Computed values

MgN2Zr (R-3m, No. 166) / DFT-r2SCAN / shear modulus (Hill average): 134.5 GPa / Young's modulus (Hill average): 326.9 GPa / elastic constant C11: 449.6 GPa / elastic constant C12: 102.0 GPa / elastic constant C13: 67.45 GPa / elastic constant C33: 363.7 GPa
Au2MgMnN2Ni4 (I4/mmm, No. 139) / PET-OMat-S (machine-learned potential) (remark: not the ground state; without LO-TO splitting) / highest zone-center phonon frequency: 580 cm⁻¹
TaAlC2 (P4/mmm) / AM05 / volume: 10.3 Å³ per atom
AlGaSe2 (P-6m2, No. 187), lattice fixed to that of GaAlTe2 / vdW-DF2 / calculated band gap: 0.00 eV
BInNiRh2 (P4/mmm, No. 123) / r2SCAN+rVV10 / volume: 13.0 Å³ per atom
AlAsSiSe (P3m1), +2% uniaxial strain along [11-20] / rVV10 / energy relative to the unstrained cell: 2.832 meV/atom / uniaxial stress, positive in tension: 1.798 GPa
Cu2Se (C2/m, No. 12), lattice fixed to that of Cu2Te / rVV10 (remark: without LO-TO splitting) / highest zone-center phonon frequency: 190 cm⁻¹
In2Sc2AlN5 (R3m) / DFT-HSE06 / mean electron effective mass: 0.45 electron masses
Au2GaZr (Fm-3m, No. 225), lattice fixed to that of ZrCu2Ga / WC (remark: doubtful) / mean Fermi velocity: 7.594 10⁵ m/s
Ba3PtO4 (I4/mmm) / PET-MAD-S 1.6 (machine-learned potential) / bulk modulus: 92 GPa
In2NTi2 (R-3m, No. 166) / DFT-r2SCAN / density of states within about 0.2 eV of the Fermi level: 0.535 states/eV per atom / Drude plasma energy (mean over directions): 3.817 eV / Drude plasma energy (in the basal plane): 4.235 eV / Drude plasma energy (along c): 2.797 eV / resistivity times mean free path, ρλ (mean over directions): 16.47 10⁻¹⁶ Ω m² / resistivity times mean free path, ρλ (in the basal plane): 15.29 10⁻¹⁶ Ω m²
CdMg2Pd3Zn2 (Immm, No. 71) / r2SCAN+rVV10 / formation energy: -0.51 eV per atom
BrCd4Cl7 (Pm, No. 6) / MS1 (remark: doubtful: it includes the strain energy of another functional's geometry) / formation energy: -1.09 eV per atom
CHf2N2Nb2 (Imm2, No. 44) / DFT-PBEsol / formation energy: -1.18 eV per atom
HfZrPtS6 (P3m1) / evGW0@PBEsol / calculated smallest direct gap: 2.161 eV
CdCsO4RbZr (I-4, No. 82) / r2SCAN+D3(BJ) (remark: doubtful: the cell and its end members may not have kept one structure) / energy of mixing from Rb2CdZrO4 and Cs2CdZrO4 in the I-4 structure: 15.58 meV/atom